Computed values

Ba2PdCu3Sn4 [P-4m2] by r2SCAN => ρλ product along the least favorable axis 45.1 ×10⁻¹⁶ Ω m²
Gd2H2Br3Cl [P3m1] by r2SCAN+rVV10 => Gd 5d orbital occupancy per atom 1.9, Gd 4f orbital occupancy per atom 7.1, occupied Gd 4f band centre relative to the VBM -3.64 eV, H 1s orbital occupancy per atom 1.2, occupied H 1s band centre relative to the VBM -2.03 eV, Br 4p orbital occupancy per atom 5.3
tetragonal Au4ZrY [P4/mmm, No. 123] by r2SCAN => enthalpy of formation -0.8 eV/atom
Mg2Ag3Sn2 [Immm] by r2SCAN => ε2^inter(0.5 eV) 66, ε2^inter(0.75 eV) 42, ε2^inter(1 eV) 30, ε2^inter(1.25 eV) 28, ε2^inter(1.5 eV) 18, ε2^inter(2 eV) 13
orthorhombic NbAlBr8 [Cmcm, No. 63] by r2SCAN+rVV10 => CBM effective mass 5.30 m0
rhombohedral Zn3Ca [R-3m, No. 166] by r2SCAN => average atomic basin volume of calcium from Bader analysis 14.3 Å^3, average atomic basin volume of zinc from Bader analysis 19.6 Å^3
orthorhombic Fe4Ac3SrO12 [Amm2, No. 38] by r2SCAN+U => Sr-4d N(EF) per eV per Sr atom 0.002, Fe-3d N(EF) per eV per Fe atom 0.12, Ac-6d N(EF) per eV per Ac atom 0.002, Ac-5f N(EF) per eV per Ac atom 0.004, O-2p N(EF) per eV per O atom 0.12
orthorhombic In4Ni2Y5 [Pbam, No. 55] by r2SCAN => Y 4d orbital occupancy per atom 2.1, centre of gravity of the occupied Y 4d states with respect to the Fermi energy -2.00 eV, Ni 3d orbital occupancy per atom 8.9, centre of gravity of the occupied Ni 3d states with respect to the Fermi energy -1.88 eV, In 5s orbital occupancy per atom 1.1, centre of gravity of the occupied In 5s states with respect to the Fermi energy -5.87 eV